Calculated properties

| Compound | System | Method | Remark | Atomic spin population (Voronoi partitioning) [electrons] |
|---|---|---|---|---|
| baddeleyite-type HfO2 | Nb dopant on a Hf site paired with an O-site vacancy, charge -3, spin 1, on the O site with 3 Hf at a mean 2.08 Å, about C1 symmetry, nucleus: Hf with 7 O at 2.04 to 2.26 Å, 3.85 Å from the atom with the most spin | DD-PBE0 on HSE06 geometries | the ground state is unsure | 0.003 |
| 4H-SiC | P dopant on a Si site paired with an interstitial F atom, 4H polytype, charge +1, spin 1/2, on the quasi-cubic site of Si, about C1 symmetry, nucleus: Si with 4 C at 1.83 to 1.88 Å, 1.83 Å from the atom with the most spin | PBEsol on HSE06 geometries | this charge is never the stable one | 0.019 |